Simulation summary

* Hg3AgAu3Mg2 (Cm): WC density of states within about 0.4 eV of the Fermi level 0.237 states/eV per atom
* InGa3AsSb3 (Cm), neutral Ga vacancy (next to 3 As, 1 Ga, 1 In and 1 Sb), 32-atom cell: HSE06 density of states within about 0.4 eV of the Fermi level 0.328 states/eV per atom
* YHf2Rh3 (P4/mmm), neutral Rh-on-Hf antisite, 24-atom cell: r²SCAN+SOC density of states within about 0.4 eV of the Fermi level 0.674 states/eV per atom
* Ga6Al2N5P3 (Cm), neutral Ga interstitial, 32-atom cell: r²SCAN+D4 density of states within about 0.4 eV of the Fermi level 0.125 states/eV per atom
* B6C (R-3m), Ga substituting for C, 1 in 8: mBEEF density of states within about 0.4 eV of the Fermi level 0.066 states/eV per atom
* Ni9Hf2Ca (C2/m), Ni-site Fe (Fe_Ni) (site 2 of 3), 1 in 27: HSE12 (remark: doubtful: the run may have ended in a false, metastable or unconverged electronic or spin state) density of states within about 0.4 eV of the Fermi level 0.319 states/eV per atom, spin polarisation near the Fermi level 4.02 %, net spin moment of the cell 15.97 μB, largest spin moment on one atom 3.276 μB
* AlNi2Nb (P6_3/mmc), neutral Ni-on-Nb antisite defect (Ni_Nb), 32-atom cell: PBEsol density of states within about 0.4 eV of the Fermi level 0.647 states/eV per atom
* Ni3TiSi8 (R-3m), Ni-site Pd (Pd_Ni) (site 2 of 2), 1 in 12: HISS density of states within about 0.4 eV of the Fermi level 0.261 states/eV per atom
* InRh7 (Fm-3m), neutral In vacancy (V_In), 32-atom cell: r²SCAN+rVV10 density of states within about 0.4 eV of the Fermi level 1.094 states/eV per atom
* W3TaSe7Te (P3m1), Te-site Bi (Bi_Te), 1 in 4: rVV10 density of states within about 0.4 eV of the Fermi level 0.203 states/eV per atom
* TaNbC (P3m1): PBEsol density of states within about 0.4 eV of the Fermi level 0.374 states/eV per atom
* AuPd8Ca3 (Cm), neutral Pd vacancy (V_Pd) (site 1 of 4), 36-atom cell: MS-PBEl density of states within about 0.4 eV of the Fermi level 0.573 states/eV per atom
* Al2LaBaO6 (Fm-3m), La-site Sc (Sc_La), 1 in 4: optB86b-vdW density of states within about 0.4 eV of the Fermi level 0.628 states/eV per atom
* AlCuMo3Nb3 (R3): vdW-DF3-opt1 density of states within about 0.4 eV of the Fermi level 1.096 states/eV per atom
* Pd3B (Pnma), Pd-site Ag (Ag_Pd) (13-fold site), 1 in 24: r²SCAN+SOC density of states within about 0.4 eV of the Fermi level 0.355 states/eV per atom
* niobium gallium carbide MAX phase (P6_3/mmc), Nb-site Cr (Cr_Nb), 1 in 16: r2SCAN density of states within about 0.4 eV of the Fermi level 0.422 states/eV per atom
* CoCr2 (I4/mmm): PBEsol density of states within about 0.4 eV of the Fermi level 0.957 states/eV per atom
* In3Ir2TiZr2 (Amm2), Zr-site Ta (Ta_Zr), 1 in 6: HSE06 density of states within about 0.4 eV of the Fermi level 0.326 states/eV per atom
* Ni3ZnN (Pm-3m): r2SCAN density of states within about 0.4 eV of the Fermi level 0.682 states/eV per atom
* Al3Au2RhZrHf2 (Amm2), neutral Hf-on-Au antisite defect (Hf_Au), 36-atom cell: HSE06 density of states within about 0.4 eV of the Fermi level 0.420 states/eV per atom
* VTi4N4 (I4/m), vanadium-site Mn (Mn_V), 1 in 4: MS0 density of states within about 0.4 eV of the Fermi level 0.362 states/eV per atom, spin polarisation near the Fermi level -11.25 %, net spin moment of the cell 3.335 μB, largest spin moment on one atom 2.135 μB
* Ca5As3 (P6_3/mcm): r2SCAN density of states within about 0.4 eV of the Fermi level 0.236 states/eV per atom
* AuCaSrSi3 (Fmmm): MS-B86bl density of states within about 0.4 eV of the Fermi level 0.199 states/eV per atom
* Sn2TiS6 (P-31m): LDA (VWN) density of states within about 0.4 eV of the Fermi level 0.287 states/eV per atom
* Zn7Ta6 (R-3m): r2SCAN density of states within about 0.4 eV of the Fermi level 0.492 states/eV per atom
* La3RuIn (R3c): HSEsol density of states within about 0.4 eV of the Fermi level 0.575 states/eV per atom
* Pd3VHfTe10 (P1), neutral Te vacancy (Vac_Te) (site 9 of 10), 30-atom cell: PBEsol density of states within about 0.4 eV of the Fermi level 0.519 states/eV per atom, spin polarisation near the Fermi level 12.94 %, net spin moment of the cell 1.214 μB, largest spin moment on one atom 0.761 μB
* Au3LaAs2 (P-1): r2SCAN density of states within about 0.4 eV of the Fermi level 0.157 states/eV per atom
* Rh4MgSr (F-43m): LDA density of states within about 0.4 eV of the Fermi level 1.189 states/eV per atom
* UFeAs2 (P4/nmm): LDA density of states within about 0.4 eV of the Fermi level 1.731 states/eV per atom
* Sn3Au2 (R-3c): HSE06 density of states within about 0.4 eV of the Fermi level 0.373 states/eV per atom
* Mn2TaHf (P4/mmm), Hf-site Sc (Sc_Hf), 1 in 8: PBEsol density of states within about 0.4 eV of the Fermi level 0.914 states/eV per atom, largest spin moment on one atom 0.000 μB